Calculated properties

Boltzmann equation in r2SCAN, with Ba's mass set to 40 run on tetragonal BaY2PdO5 (P4/mbm), temperature: 300, mass of: Ba, mass: 40.0 finished: relative coherence contribution to the lattice thermal conductivity at 300 K (BTE, r2SCAN, one element's mass changed) = 14.16 %, Γ_4ph/Γ_total of heat-carrying phonons at 300 K (r2SCAN, BTE, mass of one element changed) = 10.0 %, Λ_50 at 300 K (phonon BTE, r2SCAN, mass of one element changed) = 11.9 nm, a-axis lattice thermal conductivity κ_lat at 300 K with mass substitution on one element (r2SCAN, phonon BTE) = 3.17 W/(m·K), κ_L along b at 300 K (r2SCAN, phonon BTE, modified mass for one element) = 3.17 W/(m·K), lattice thermal conductivity along the c axis at 300 K (BTE, r2SCAN, one element's mass modified) = 4.79 W/(m·K)
r2SCAN+rVV10 run on orthorhombic Hg(OH)F (P2_12_12_1) finished: net magnetic moment μ = 0.0 μB/atom